| crystal | system | theory | remark | segregation energy of the interstitial solute to the free surface, referenced to an interstitial site in bulk Mo, most favourable site on either fracture surface (negative favours segregation) [eV] |
|---|---|---|---|---|
| B solute at the Σ19 (116)/[11̄0] symmetrical tilt grain boundary of bcc Mo | one solute atom per 0.61 nm² | r2SCAN | not checked against measurements | -3.08 |